As measured, AlO3Sc (perovskite, Pnma) has a density of 4.28 g/cm³. DFT-r2SCAN gives AlO3Sc in C2/m a crystallographic density Dx of 3.55 g/cc, an energy above the convex hull of competing phases of 30 meV atom⁻¹ and an atomization energy per atom of 6.78 eV/atom.

Measurements on HfSiTe (P4/nmm) find a density of 8.47 g/cm³ (calculated from lattice parameters). rev-vdW-DF2 predicts that HfSiTe in P-3m1 has a crystallographic density Dx of 8.07 g/cc, an energy above the convex hull of competing phases of 163 meV atom⁻¹ and a density of states at the Fermi level of 0.25 per eV per atom.

r2SCAN+rVV10 predicts that Cs2PtTe2 in Immm has a crystallographic density Dx of 6.35 g/cc, an energy above the convex hull of competing phases of -49 meV atom⁻¹ and an atomization energy per atom of 3.52 eV/atom.

DFT-PBEsol predicts that NbSb2Ti3 in P-4m2 has a crystallographic density Dx of 7.18 g/cc and a density of states at the Fermi level of 0.84 per eV per atom.

DFT-r2SCAN gives CsP2Pt3Ru in I4/mmm a crystallographic density Dx of 10.12 g/cc, an energy above the convex hull of competing phases of 74 meV atom⁻¹, an atomization energy per atom of 4.92 eV/atom and a density of states at the Fermi level of 0.56 per eV per atom.

DFT-r2SCAN predicts that Hg2Nb2O7 in I41md has a crystallographic density Dx of 8.02 g/cc, an energy above the convex hull of competing phases of -13 meV atom⁻¹ and an atomization energy per atom of 5.07 eV/atom.

DFT-r2SCAN predicts that Bi2GeO5 in Cmc21 has a crystallographic density Dx of 8.08 g/cc, an energy above the convex hull of competing phases of 8 meV atom⁻¹ and an atomization energy per atom of 4.36 eV/atom.

r2SCAN+rVV10 gives CdO5Ti2 in Cmcm a crystallographic density Dx of 4.85 g/cc, an energy above the convex hull of competing phases of 62 meV atom⁻¹ and an atomization energy per atom of 6.01 eV/atom.